Calculated properties

[SCAN+rVV10] tetragonal VBa3O5 (I4/mcm), potassium replacing barium (K_{Ba}) (10-fold site), 1 in 12 (remark: doubtful: it includes the strain energy of another functional's geometry): substitutional energy = 1.52 eV
[r2SCAN meta-GGA] parkerite-type Bi2Ni3Se2, neutral selenium-on-bismuth antisite (Se_{Bi}) (site 1 of 2), 28-atom cell: near-Fermi-level density of states (DOS, window half-width ≈ 0.4 eV) = 0.386 states/eV per atom
[HSE12s] trigonal Ni3Ti2Si4 (P-3m1), (11-20) face, 5.7 Å film: calculated electronic band gap = 0.00 eV
[r2SCAN meta-GGA] tetragonal Al4NiPtRu2 (P4mm), (110) face, 10.6 Å film: average nearest-neighbor distance = 2.502 angstrom, extent of the slab's atomic coordinates along the surface normal = 8.611 angstrom, shortest interatomic distance = 2.372 angstrom